Computed values

Compound	Space group	Case	observed	Method	Remark	Electron work function [eV]
(11-20) NiCoFe surface	P3m1	4.9 Å film	-	DFT (PBEsol)	-	4.40
(001) MnMg2B6 surface	C2/m	18.6 Å film	-	DFT (PBE)	-	3.67
copper gallium ditelluride (CuGaTe2)	R-3m	(11-20) face, 8.1 Å film	-	DFT (r2SCAN)	-	4.92
LaBi	-	(001) film, about 10 Å thick, with Y for the outermost La	-	DFT (PBE)	-	3.94
titanium (Ti)	Fm-3m	(110) face, 10.0 Å film	Ti (hcp, P63/mmc): work function 4.33 eV	SCAN	-	3.36
(100) NbVO4 surface	Imm2	6.0 Å film	-	DFT (PBE)	-	4.27
(110) InAu2Sc surface	Fm-3m	7.1 Å film	-	DFT (r2SCAN)	-	4.20
NiRuSi2	-	(110) film, about 8 Å thick, with Co for the outermost Ru	-	DFT (PBEsol)	-	4.99
tantalum disulphide (TaS2)	-	sheet	-	DFT (PBEsol)	-	5.15
TiZrHfSe6	-	bismuth at the titanium position in a sheet, 1 in 4	-	DFT (PBEsol)	-	5.71
1T-RhTe2	P-3m1	(11-20) surface, 9.8 Å film	-	DFT (PBE)	-	4.79
SnHfS2Se2	Pm	sheet, 2 layers	-	DFT (r2SCAN)	doubtful	6.08
Ag2PdO2	Immm	(100) surface, 9.2 Å film	-	PBE+D2	-	4.83
(010) Ta2AsP surface	Imm2	5.1 Å film	-	DFT (PBE)	-	4.52
(110) PtMnSb surface	F-43m	4.4 Å film	-	r²SCAN+rVV10	-	4.54
tungsten mononitride (WN)	P63mc	(10-10) face, 9.9 Å film	WN (phase not stated): work function 5 eV (capacitor top electrode material)	DFT-LDA	-	5.09
(101) ThCr2Si2-type Rh2BaAs2 surface	-	3.8 Å film	-	DFT (PBEsol)	-	4.37
InBiSe3	-	neutral indium vacancy in a sheet, 20-atom cell	-	hybrid DFT (HSE06)	doubtful	6.34
(010) Co4SiGe3 surface	Cm	3.6 Å film	-	DFT (r2SCAN)	-	4.86
(100) Ta3Ga2 surface	P4/mbm	3.4 Å film	-	DFT (PBEsol)	-	4.51
(010) CrMoW2N4 surface	Cm	4.2 Å film	-	DFT (PBEsol)	-	4.35
(110) AlCuNiAg surface	P4mm	8.2 Å film	-	DFT (PBE)	-	4.35
(110) Ni2FeMn surface	Pmmm	4.2 Å film	-	DFT (PBE)	-	4.50
CrB-type ScSi	Cmcm	(001) surface, 10.9 Å film	-	DFT (PBE)	-	3.69